Computed values

HfZrC2 in R-3m, neutral C-site vacancy, 28-site supercell, all Δμ = 0 relative to the elemental phases / MACE-MPA-0 (machine-learned potential) / defect formation energy: 1.12 eV